Computed values

| crystal | space group | system | method | remark | specific surface energy [J/m^2] |
|---|---|---|---|---|---|
| CoPdNi2 | R3m | (11-20) surface, 3.8 Å film | PET-OMat-S (machine-learned potential) | - | 2.0 |
| CaPd₄Bi₂(100) slab | P4₂/mnm | d_slab = 12.0 Å | HSE06 | doubtful: it includes the strain energy of another functional's geometry | 0.8 |
| Pb₅S₃Se₂(110) slab | I4/mmm | d_slab = 12.0 Å | HSE06 | - | 0.1 |
| monoclinic Pt₃Si(010) slab | - | d_slab = 7.8 Å | r2SCAN | - | 1.8 |